DFT results

crystal; system; functional; remark; result
adsorbed CH3CH2OH → adsorbed CH3CH2O + adsorbed H on Rh(111) bearing 2.5 Me-amd ligands per nm²; 1.57 nm² cell, Me-amd: N,N'-dimethylacetamidinate; RPBE//rev-vdW-DF2; not checked against measurements; reaction energy relative to isolated adsorbed species, without coadsorbate interactions 0.28 eV
on Ir(100), the step Ir(CH3C(O)CHC(CH2)O)(a) → Ir(a) + CH3C(O)CHC(CH2)O(a); -; RPBE//rev-vdW-DF2; this method puts whole depositions too far uphill; reaction energy relative to isolated adsorbed species, without coadsorbate interactions 0.24 eV
surface reaction Si2H6_ads → SiH3SiH2_ads + H_ads on Ru(0001) with 5.9 × 10¹⁴ cm⁻² of preadsorbed Cl; 1.02 nm² cell; r2SCAN+rVV10//rev-vdW-DF2; "not checked against measurements; an adsorbate has partly split; it may split as it lands"; reaction energy relative to isolated adsorbed species, without coadsorbate interactions -0.66 eV
Al(acac)I2(a) → AlI2(a) + acac(a) on Al-terminated NiAl(100); acac: acetylacetonate; r2SCAN+rVV10//rev-vdW-DF2; "this method puts whole depositions too far uphill; an adsorbate has partly split"; reaction energy relative to isolated adsorbed species, without coadsorbate interactions 0.45 eV
bond-breaking step that turns adsorbed CH3CCH2 into adsorbed CH2CCH2 plus hydrogen adatom on Hf/N-terminated HfN(100); -; optB88-vdW//rev-vdW-DF2; not checked against measurements; reaction energy relative to isolated adsorbed species, without coadsorbate interactions -0.22 eV
bare C-type (bixbyite) In2O3(111); "etch step (*Cl)2(*O)2(*OH)InCl → the surface without it + InCl3(g) (InCl3 leaving; once the site has reacted with 3 HCl), 1.78 nm² cell"; rev-vdW-DF2//r2SCAN+rVV10; "not checked against measurements; it's only for a move to another site; other bonds change too"; ΔE_rxn to the adsorbed (pre-desorption) products -0.04 eV
β-Si3N4(10-10) with 4.5 NH2 and 4.5 NH per nm²; etch step (*N)3Si(NH2) + HCl(g) → (*N)2SiCl(NH2) + *NH (HCl breaking the Si-N back bond), 1.32 nm² cell; HSE06-D3(BJ)//r2SCAN+rVV10; not checked against measurements; "energy of reaction (infinitely separated reactants to product) 0.48 eV; ΔE_rxn (separated reactants → product, best site found) 0.37 eV"
hexagonal La2O3, clean (0001) surface; "etch step *LaF + HF(g) → *LaF-F + H (on 1 O) (HF splitting its H-F bond; once the site has reacted with 1 HF), 1.20 nm² cell"; r2SCAN+rVV10; not checked against measurements; "energy of reaction (infinitely separated reactants to product) -1.67 eV; ΔE of the same dissociation, separated reactants to lowest-energy product found, bonding not necessarily as in the equation -2.13 eV"
the reaction H2* → 2 H* on Si-terminated NiSi2(111) precovered with 9.5 Cl per nm²; 1.15 nm² cell; r2SCAN+rVV10//rev-vdW-DF2; "not checked against measurements; the surface itself rearranges"; reaction energy relative to isolated adsorbed species, without coadsorbate interactions -0.33 eV
reaction Zr(CH3CH(CH2)CH3)CpCl2* → Zr(CH3C(CH2)CH3)CpCl2* + H* on Al-terminated D023-ZrAl3(110); -; optB88-vdW//rev-vdW-DF2; "this method puts whole depositions too far uphill; a bond is so stretched that an adsorbate may be little more than its pieces"; reaction energy relative to isolated adsorbed species, without coadsorbate interactions 0.21 eV
splitting of Al(CH3)2F* into Al(CH3)F* + CH3* on the mixed aluminum/ruthenium-terminated RuAl(110) surface; -; rev-vdW-DF2; this method puts whole depositions too far uphill; reaction energy relative to isolated adsorbed species, without coadsorbate interactions -0.15 eV
H-covered Ge(110) surface, apart from the reacting sites; "reaction SnH3* + H* → SnH2* + H2(g) (elimination from an adsorbed fragment; the group's H leaves with the other site's H) at two bonded surface atoms (Ge-SnH3 and Ge-H), 1.36 nm² cell"; HSE06-D3(BJ)//r2SCAN+rVV10 with a ωB97M-V cluster correction; not checked against measurements; "reaction energy to the separated products 1.40 eV; reaction energy with products still adsorbed 1.31 eV; ΔE_des of the gaseous product 0.09 eV"
5-fold site of α-AlF3(01-12); "ligand transfer F* + BCl3 → Cl* + BFCl2, which hands Cl to a top Al atom (originally bonded to 5 F; already with 1 Cl in place of as many F), 1.92 nm² cell"; RPBE//r2SCAN+rVV10; "not checked against measurements; other bonds change too; the ligand ends on another atom"; ΔE from the most strongly bound state found to the isolated products -0.01 eV
the reaction Mo(N(CH3)2)4* → Mo(N(CH3)2)3* + N(CH3)2* on Mo/Si-terminated tetragonal MoSi2(110); -; r2SCAN+rVV10//rev-vdW-DF2; this method puts whole depositions too far uphill; reaction energy relative to isolated adsorbed species, without coadsorbate interactions -0.42 eV
OH-terminated amorphous SiO2 (4.1 OH/nm²); "reaction O-H* + O-Ni(iPr-amd)* → (O)2Ni* + HiPr-amd (later ligand exchange; following O-H* + Ni(iPr-amd)2 → O-Ni(iPr-amd)* + HiPr-amd; the grafted Ni is bonded to one O of the surface; iPr-amd = N,N'-diisopropylacetamidinato), 1.45 nm² cell"; r2SCAN+rVV10; "not checked against measurements; one patch of a glass that a learned potential made"; reaction energy to the separated products at the best site found 2.01 eV
the reaction HCl* + O* → OH* + Cl* on Al/Cu-terminated η2-CuAl(001) (axes b < c < a); -; RPBE//rev-vdW-DF2; not checked against measurements; reaction energy relative to isolated adsorbed species, without coadsorbate interactions -1.67 eV